Calculated properties

Task: estimate the EAM (force field) result for Co3Pd2Ni2 (R3m) (remark: without LO-TO splitting).
Answer: highest-frequency Γ mode without LO–TO splitting 299 cm⁻¹